Simulation summary

Compound; Symmetry; System; expt.; Functional; Remark; Result
magnesium aluminate spinel; Fd-3m, no. 227; nitrogen dopant on an oxygen site; -; DD-RSH-CAM; "an unsure finite-size correction; the carriers may be the host's own; a charge may not be stable; the host's gap may be too wide; this method missed its lab check"; "(5+/4+) thermodynamic transition level above the valence band edge 0.88 eV; (5+/4+) thermodynamic transition level below the conduction band edge 8.35 eV"
cubic boron nitride; -; nitrogen self-interstitial, most favourable atomic arrangement for each defect charge; -; DD-r2SCAN; not checked against measurements; "(+/0) thermodynamic transition level above the valence band edge 2.30 eV; pressure coefficient of ε(+1/0) − EV 1 meV/GPa; ∂(E_CBM − ε(+1/0))/∂P 3 meV/GPa"
an adatom of N on free-standing monolayer 2H-MoTe2; -; -; -; HSE06; "the same atoms are lower as another defect; such values missed their lab check"; "(2+/+) thermodynamic transition level above the valence band edge -0.26 eV; (2+/+) thermodynamic transition level below the conduction band edge 1.83 eV; defect level ε(+2/+1) with respect to the vacuum level -5.48 eV; (+/0) thermodynamic transition level above the valence band edge 0.57 eV; (+/0) thermodynamic transition level below the conduction band edge 1.00 eV; defect level ε(+1/0) with respect to the vacuum level -4.64 eV"
α-gallium oxide; -; manganese dopant on a gallium site; -; HSE06; "less sure for a partly filled d or f shell; the host's gap may be too narrow; this method missed its lab check"; "(+/0) thermodynamic transition level above the valence band edge 2.45 eV; (+/0) thermodynamic transition level below the conduction band edge 2.19 eV; (0/-) thermodynamic transition level above the valence band edge 3.37 eV; (0/-) thermodynamic transition level below the conduction band edge 1.26 eV"
beta-silicon nitride; P6_3/m, no. 176; vanadium dopant on a silicon site, most favourable atomic arrangement for each defect charge; -; HSE06; not checked against measurements; "(0/-) thermodynamic transition level above the valence band edge 2.72 eV; pressure coefficient of ε(0/-1) − EV 18 meV/GPa; ∂(E_CBM − ε(0/-1))/∂P -4 meV/GPa"
substitutional Au on the Se site in freestanding InSe monolayer; -; -; -; dielectric-dependent range-separated hybrid r2SCAN; such values missed their lab check; "(0/-) thermodynamic transition level above the valence band edge 2.58 eV; (0/-) thermodynamic transition level below the conduction band edge 0.60 eV; defect level ε(0/-1) with respect to the vacuum level -4.37 eV"
zinc-blende ZnSe; -; copper dopant on a zinc site; "ZnSe (F-43m): defect level below the conduction band = 1.98 eV (single crystal, for Cu, acceptor, Cu on Zn site, singly negative to neutral); ZnSe (zinc blende, F-43m): defect level above the valence band = 0.75 eV (for Cu, acceptor)"; HSE06; "less sure for a partly filled d or f shell; the host's gap may be too narrow; this method missed its lab check"; "(0/-) thermodynamic transition level above the valence band edge 0.68 eV; (0/-) thermodynamic transition level below the conduction band edge 1.74 eV"
wurtzite ZnO; P63mc; Rh on Zn's site, net spin 1 μB at charge +2 and 2 μB at charge +1; -; HSE06; -; "(2+/+) thermodynamic transition level above the valence band edge 0.76 eV; (2+/+) thermodynamic transition level below the conduction band edge 1.78 eV"
A-type lanthanum oxide; -; aluminum dopant on a lanthanum site, most favourable atomic arrangement for each defect charge; -; DD-r2SCAN; not checked against measurements; "(0/-) thermodynamic transition level above the valence band edge 5.33 eV; pressure coefficient of ε(0/-1) − EV 12 meV/GPa; ∂(E_CBM − ε(0/-1))/∂P -9 meV/GPa"
O on Se's site beside a vacancy of Se across the layer in free-standing monolayer 2H-WSe2; -; -; -; HSE06; "the carrier is lower when delocalised; such values missed their lab check"; "(+/0) thermodynamic transition level above the valence band edge -0.39 eV; (+/0) thermodynamic transition level below the conduction band edge 2.47 eV; defect level ε(+1/0) with respect to the vacuum level -5.86 eV"
quartz (silica); P3_221, no. 154; cerium dopant on a silicon site; -; r2SCAN with HSE06 band edges; "less sure for a partly filled d or f shell; the carriers may be the host's own; a charge may not be stable; the host's gap may be too narrow; not checked against measurements"; "(+/0) thermodynamic transition level above the valence band edge 0.91 eV; (+/0) thermodynamic transition level below the conduction band edge 6.89 eV"
2H-aluminum nitride; -; magnesium dopant on an aluminum site, most favourable atomic arrangement for each defect charge; AlN (wurtzite, P63mc): defect level above the valence band = 0.51 eV (for Mg, acceptor); r2SCAN; not checked against measurements; "(0/-) thermodynamic transition level above the valence band edge 0.33 eV; pressure coefficient of ε(0/-1) − EV 1 meV/GPa; ∂(E_CBM − ε(0/-1))/∂P 41 meV/GPa"
diamond cubic Si; Fd-3m; Co on Si's site, in its lowest form at each charge; Si (Fd-3m): defect level above the valence band = 0.39 eV (for Co, acceptor); DD-r2SCAN; -; "(0/-) thermodynamic transition level above the valence band edge 0.59 eV; pressure coefficient of ε(0/-1) − EV 6 meV/GPa; ∂(E_CBM − ε(0/-1))/∂P -23 meV/GPa"
2H-molybdenum diselenide; P6_3/mmc, no. 194; arsenic interstitial defect; -; DD-RSH-CAM; "a lower state may be missing; may be too deep; a charge may not be stable; this method missed its lab check"; "(3+/2+) thermodynamic transition level above the valence band edge 0.05 eV; (3+/2+) thermodynamic transition level below the conduction band edge 1.34 eV"
an extra Ga atom in organosilicate glass (SiCOH) with two methyl groups to three Si; -; mean over cells' lowest sites; -; r2SCAN; "not checked against measurements; the glass is a bond-switching model"; (+/0) thermodynamic transition level above the valence band edge 4.34 eV
monoclinic zirconia; P2_1/c, no. 14; nitrogen dopant on an oxygen site, most favourable atomic arrangement for each defect charge; -; r2SCAN; not checked against measurements; "(4+/2+) thermodynamic transition level above the valence band edge 0.68 eV; pressure coefficient of ε(+4/+2) − EV -18 meV/GPa; ∂(E_CBM − ε(+4/+2))/∂P 19 meV/GPa"